[DFT (r2SCAN)] additional Cl atom in a-Ti42Si8N50, results from individual cells averaged (remark: not checked against measurements; a most stable site has a host atom moved to another place, and a lower one may have been missed; the glass itself settled at a site, which makes this unsure; a site's energy may be too low, if the glass itself settled; a learned potential made the glass): zero-point correction to the solution energy at the most stable site (from Cl2 gas) = 0.03 eV
[DFT (r2SCAN)] additional F atom in a-Ta4N5, results from individual cells averaged (remark: not checked against measurements; a most stable site has a host atom moved to another place, and a lower one may have been missed; a learned potential made the glass): zero-point correction to the solution energy at the most stable site (from F2 gas) = 0.03 eV
[DFT (r2SCAN)] an extra H atom in amorphous Ni50Zr50, mean over cells (remark: this method missed its lab check on diffusion barriers; the glass itself settled at a site, which makes this unsure; a learned potential made the glass): zero-point correction to the solution energy at the most stable site (from H2 gas) = 0.07 eV, zero-point correction to the activation energy of diffusion = -0.03 eV
[DFT (r2SCAN)] additional H atom in a-Ta36Si14N50, results from individual cells averaged (remark: not checked against measurements; a cell of the glass isn't fully settled; a learned potential made the glass): zero-point correction to the solution energy at the most stable site (from H2 gas) = 0.10 eV, zero-point correction to the activation energy of permeation (from H2 gas) = 0.06 eV, zero-point correction to the activation energy of diffusion = -0.04 eV
[DFT (r2SCAN)] an extra H atom in amorphous Ru50Ta50, mean over cells (remark: this method missed its lab check on diffusion barriers; a learned potential made the glass): zero-point correction to the solution energy at the most stable site (from H2 gas) = 0.09 eV, zero-point correction to the activation energy of permeation (from H2 gas) = 0.08 eV, zero-point correction to the activation energy of diffusion = -0.01 eV
[DFT (r2SCAN)] additional Cl atom in a-WN, results from individual cells averaged (remark: not checked against measurements; a most stable site has a host atom moved to another place, and a lower one may have been missed; the glass itself settled at a site, which makes this unsure; a learned potential made the glass): zero-point correction to the solution energy at the most stable site (from Cl2 gas) = 0.03 eV
[DFT (r2SCAN)] an extra N atom in amorphous TaN, mean over cells (remark: not checked against measurements; the glass itself settled at a site, which makes this unsure; a most stable site has a host atom moved to another place, and a lower one may have been missed; a learned potential made the glass): zero-point correction to the solution energy at the most stable site (from N2 gas) = 0.03 eV